First-principles data

At the RPBE//r2SCAN+rVV10 level, the reaction NMe3 → C3H8N* + H* (by C-H scission, with the H going to the surface's N; NMe3 = trimethylamine) on TiN (100), bare (1.16 nm² cell) (remark: not checked against measurements) shows a ΔE_rxn (separated reactants → adsorbed products) of 1.69 eV. According to rev-vdW-DF2, the reaction AlH(N(CH3)3)* → AlH* + N(CH3)3* on Ir(111) (remark: this method puts whole depositions too far uphill; a bond is so stretched that an adsorbate may be little more than its pieces) has a ΔE of reaction with adsorbates at infinite separation of 0.46 eV. At the optB88-vdW//r2SCAN+rVV10 level, the reaction HfCp2Cl2 → C10H9Cl2Hf* + H* (by C-H scission; HfCp2Cl2 = dichlorobis(cyclopentadienyl)hafnium) at a full inhibitor layer of (dimethylamino)trimethylsilane (bound by SiMe3(NMe2) → SiC5H14N* + ½ H2; 2.0 per nm²) on pristine W(110) (1.48 nm² cell) (remark: not checked against measurements; the inhibitors move aside, over an unknown barrier) shows a ΔE_rxn (separated reactants → adsorbed products) of -0.90 eV. At the rev-vdW-DF2 level, MoO* + * → Mo* + O* on Mo(111), with * a surface site (remark: this method puts whole depositions too far uphill) shows a ΔE of reaction with adsorbates at infinite separation of 0.19 eV. At the RPBE//r2SCAN+rVV10 level, the reaction GeCl2(g) → GeCl2* (addition to dangling bonds; the Ge atom bridges the two sites) at the two atoms of the upper terrace's last dimer (bare Si and bare Si) on rebonded SB steps on clean Si(001)-(2×1) (4.73 nm² cell) (remark: not checked against measurements; other bonds change too; the steps were kept buckled, though a level form with spins is lower in some methods) shows an energy of reaction, from isolated reactants to product of -0.97 eV. At the r2SCAN+rVV10//rev-vdW-DF2 level, the breakup of surface-bound HN(CH3)2 into surface-bound N(CH3)2 and H fragments on (021)-oriented, Si-terminated C49 TiSi2 (crystal axes chosen so that a < c < b) (remark: not checked against measurements) shows a ΔE of reaction with adsorbates at infinite separation of -0.57 eV. According to r2SCAN+rVV10//rev-vdW-DF2, the reaction BC* → B* + C* on Ni-terminated δ-Ni2Si(100) (axes b < a < c) (remark: not checked against measurements) has a ΔE of reaction with adsorbates at infinite separation of 0.56 eV. At the rev-vdW-DF2 level, CHNH2* → CNH2* + H* on Co/Si-terminated CoSi(100) (remark: not checked against measurements) shows a ΔE of reaction with adsorbates at infinite separation of 0.68 eV.